Calculated properties

Calculations on an M-phase (P21/c) ZrO2 (001) film with 6 layers of metal ions and vacuum on both sides (1 Ca_Zr and 1 V_O in a bare 2×1 cell of 54 Å², dopants in the first subsurface cation layer) with r²SCAN+rVV10 (remark: this method missed its lab check; includes a move of the O vacancy to the surface; the doped film is only metastable with the dopants in the middle) yield a segregation energy from the film's middle (negative if favorable) of -0.685 eV per Ca.